{"compound": "rhombohedral TaHfC", "space_group": "R-3m, No. 166", "method": "r²SCAN", "volume [Å³/atom]": 14.9}
{"compound": "tetragonal InPd5Te2", "space_group": "I4/mmm, No. 139", "method": "r²SCAN", "magnetic moment [μB/atom]": 0.00}
{"compound": "cubic NaBr(100)/trigonal Te(10-10) junction", "method": "r2SCAN+rVV10", "work of separation [J/m²]": 0.192, "shortest distance across [Å]": 3.54, "interface dipole [eV]": -0.0729}
{"compound": "cubic ScS(100)/hexagonal Zr(10-10) junction", "method": "r2SCAN+rVV10", "work of separation [J/m²]": 2.00, "shortest distance across [Å]": 2.49, "contact potential [eV]": -1.15}
{"compound": "cubic InHf3O", "space_group": "Pm-3m, No. 221", "method": "r²SCAN", "magnetic moment [μB/atom]": 0.00}
{"compound": "trigonal ZrTe2(0001)/rhombohedral CdCl2(0001) junction", "method": "r2SCAN+rVV10", "remark": "this method failed a lab check: work of separation", "work of separation [J/m²]": 0.252}
{"compound": "cubic Fe(100)/cubic VN(100) junction", "method": "r2SCAN+rVV10", "shortest distance across [Å]": 1.90, "contact potential [eV]": 0.0436}
{"compound": "Lu6CuSn2", "space_group": "P-62m", "method": "r2SCAN+rVV10", "volume [Å³/atom]": 25.0}
{"compound": "delafossite PtCoO2(0001)/rhombohedral Al2O3(0001) Schottky contact", "method": "r2SCAN+rVV10 with HSE06 band edges", "remark": "this method failed a lab check: a barrier's change between two metals on one substrate", "electron barrier [eV]": 3.27, "hole barrier [eV]": 4.92}
{"compound": "tetragonal CuGaS2(101) grown on monoclinic HfZrO4(102) [ferroelectric hafnia (210)]", "method": "r2SCAN+rVV10 with HSE06 band edges", "valence offset (film less substrate) [eV]": 3.11, "conduction offset (film less substrate) [eV]": -0.426}
{"compound": "cubic BaF2(110) grown on rhombohedral LaAlO3(11-20)", "method": "r2SCAN+rVV10 with HSE06 band edges", "valence offset (film less substrate) [eV]": -3.29, "conduction offset (film less substrate) [eV]": 0.306}
{"compound": "cubic ZnSe(110) grown on orthorhombic SiSe2(010)", "method": "r2SCAN+rVV10 with HSE06 band edges", "valence offset (film less substrate) [eV]": 0.126, "conduction offset (film less substrate) [eV]": -0.189}
{"compound": "hexagonal WSe2(0001) grown on monoclinic ScAl3N4(010) [wurtzite (11-20)]", "method": "r2SCAN+rVV10 with HSE06 band edges", "valence offset (film less substrate) [eV]": 0.999, "conduction offset (film less substrate) [eV]": -2.63}
{"compound": "trigonal MgBr2(0001) grown on rhombohedral MoS2(0001), coincidence cell 2", "method": "r2SCAN+rVV10 with HSE06 band edges", "valence offset (film less substrate) [eV]": -2.20, "conduction offset (film less substrate) [eV]": 1.85}
{"compound": "Zn0.4375Cd0.5625Se/Hg0.5625Cd0.4375S on InP(001)", "method": "HSE06+SOC", "electron barrier from the first layer into the second [eV]": -0.793, "hole barrier from the first layer into the second [eV]": 0.153, "calculated first layer's gap [eV]": 1.68, "calculated second layer's gap [eV]": 1.04}
{"compound": "monoclinic Al2O3(100)/orthorhombic SrSnO3(010) junction", "method": "r2SCAN+rVV10", "work of separation [J/m²]": 2.20, "shortest distance across [Å]": 1.90, "interface dipole [eV]": 0.672}